DFT results

Crystal & Case & Theory & Remark & C_Q(¹⁷O) [MHz] \\
\hline
amorphous Ga$_{2}$O$_{3}$ & O atom (bonded to 3 Ga; 2.98 Å from the defect) at interstitial H (charge -1; as a hydroxyl; nearest metals Ga at 2.4 Å, Ga at 2.6 Å, Ga at 2.8 Å, Ga at 2.8 Å and Ga at 2.9 Å) & HSE06 on r2SCAN geometries & such values missed their lab check; a learned potential made the glass; metals trap two of the electrons & 6.42 \\
amorphous In-Ga-O with In:Ga = 1:2 & O atom (bonded to 3 Ga; 3.44 Å from the defect) at an O vacancy (charge 0; the missing O was bonded to 1 In and 2 Ga; nearest metals In at 1.7 Å, Ga at 1.8 Å, Ga at 2.8 Å, Ga at 3.1 Å and In at 3.3 Å) & HSE06 on r2SCAN geometries & such values missed their lab check; a learned potential made the glass; includes a lasting rearrangement of the glass & 6.19 \\